Calculated properties

r2SCAN run on extra Mn atom in organosilicate glass (SiCOH) with one methyl group to each Si, net charge +2, mean of per-cell minimum-energy sites (remark: this method missed its lab check; the glass is a bond-switching model) finished: minimum interatomic distance to Mn = 2.12 Å
r2SCAN run on interstitial Mn atom in amorphous hydrogenated silicon nitride, a-SiN:H, containing 20 at.% H, net charge +1, mean of per-cell minimum-energy sites (remark: this method missed its lab check; the glass is a bond-switching model; charge or spin leaves the guest in some cells; the guest binds to a flaw of the glass in some cells) finished: minimum interatomic distance to Mn = 1.68 Å
r2SCAN run on AlAs (F-43m), Mn on Al's site at the Al core of the 90° Shockley partial, Burgers vector 1/6⟨112⟩, line along ⟨110⟩, glide plane (111), core structure: glide set, with the double-period reconstruction, one defect per 16.1 Å of line finished: dNN(Mn) at the dislocation core, q = +1 = 2.49 Å, net atomic charge of Mn at the dislocation core from Löwdin population analysis, charge state +1 = 1.09 e, local magnetic moment of Mn at the dislocation core, charge state +1 (Hirshfeld partitioning) = 4.35 Bohr magnetons, core-centre distance of the minimum-energy site, charge +1 = 1.0 Å, excess Voronoi cell volume in the defect-free core at its preferred segregation site (charge state +1) = 2.3 %